Formula  Case  Functional  Distance between Co and F [Å]  Distance between Co and Cl [Å]  Distance from the Co centre to the nearest ligand N atom [Å]  Longest Co–N distance from the central atom to a ligand [Å]  Bond angle ∠(Cl–Co–F) [degrees]  Smallest angle between Co–Cl and Co–N bonds at the same Co atom [degrees]
gaseous CoFCl(tmeda)⁺  quintet, cation of: chlorofluoro(tetramethylethylenediamine)cobalt  ωB97X-D3(BJ)  1.728  2.085  2.058  2.063  132  110